Computed values

partially Cl-substituted Ge(100)-(2×1):H (one H per dimer atom, 0.8 H nm⁻² exchanged for Cl), surface area of 1.28 nm² per cell | r2SCAN+rVV10 (remark: this method missed its lab check on level shifts) | ΔE<sub>vac</sub> vs. the unmodified surface (referenced to the potential deep in the slab): 0.31 eV